First-principles data

alpha-GaTe, sheet, 2-layer by HSE06@PBE => electron affinity 3.31 eV